Computed values

| crystal | system | method | remark | site-to-site jump distance across the barrier [Å] | largest net host-atom displacement for the hop across the barrier [Å] | Em of that single hop from its higher-energy site (coarser settings) [eV] | Em of that single hop from its lower-energy site (coarser settings) [eV] |
|---|---|---|---|---|---|---|---|
| a-SiO2 (normal density, bond-switching model) | one Ne atom, at one supercell's bottleneck, ringed by 7 Si and 7 O atoms and centred 2.39 Å from the nearest atom of the empty host, with a closest Ne–O contact of 2.49 Å | r2SCAN+rVV10 | the glass is a bond-switching model; the top is approximate, as no saddle converged | 4.4 | 0.2 | 0.14 | 0.15 |